Calculated properties

HSE06+D3(BJ) gives ZrVSe4 [P2/m] a magnetic moment of 0.20 μ_B/atom. r²SCAN predicts that MnCo5 [Amm2] has a magnetic moment of 1.92 μ_B/atom. r²SCAN predicts that Li3TbBi2 [P-3m1] has a magnetic moment of 0.99 μ_B/atom. GGA-PBEsol gives Mn9Si2Ge [P-3m1] a magnetic moment of 1.21 μ_B/atom. PBEsol+SOC predicts that RhCo3 [Pm-3m] has a magnetic moment of 1.36 μ_B/atom. r²SCAN gives L12-ordered Fe3Pd a magnetic moment of 2.30 μ_B/atom. TM gives a (100) slab of Fe2Co3Ni2 [C2/m] (7.7 Å thick film) a magnetic moment of 1.77 μ_B/atom. HSE gives a (100) slab of LuMn2Ge2 [I4/mmm] (5.8 Å thick film) a magnetic moment of 1.38 μ_B/atom.